DFT results

scalar-relativistic MP2 gives an isolated neutral Ag–Re atom pair (lowest electronic state found, classical scattering, repulsive part of the potential, vs. center-of-mass energy) (remark: not checked against measurements) a transport cross section at 100 eV of 5.20 Å². scalar-relativistic CCSD(T) predicts that an isolated neutral S–In atom pair (lowest electronic state found, classical scattering, repulsive part of the potential, vs. center-of-mass energy) (remark: not checked against measurements; the basis may hold a barely bound electron too tightly) has a transport cross section at 3000 eV of 0.623 Å². scalar-relativistic LDA gives an isolated pair of neutral V and Os atoms (lowest electronic state found, classical scattering by the repulsive part of the potential, by centre-of-mass energy) (remark: not checked against measurements) a transport cross section at 100 eV of 3.81 Å², a transport cross section at 300 eV of 2.58 Å², a transport cross section at 1000 eV of 1.52 Å² and a transport cross section at 3000 eV of 0.828 Å². scalar-relativistic MP2 predicts that an isolated pair of neutral Zn and Br atoms (lowest electronic state found, classical scattering by the repulsive part of the potential, by centre-of-mass energy) (remark: not checked against measurements) has a transport cross section at 100 eV of 3.79 Å², a transport cross section at 300 eV of 2.38 Å², a transport cross section at 1000 eV of 1.35 Å² and a transport cross section at 3000 eV of 0.695 Å².